Calculated properties

formula; space group; case; method; result
Ta₂ScAlO₈; P2, #3; -; DFT-PBEsol; "minimum distance from Sc to its nearest neighbors 2.038 Å; maximum distance from Sc to its first-shell neighbors 2.137 Å"
NaRbH₂O₂; Pm, #6; -1% axial strain in the [001] direction; DFT-PBEsol; "lowest zone-center optical phonon frequency (negative if imaginary) -187.5 1/cm; mean electronic dielectric constant ε∞ 2.341"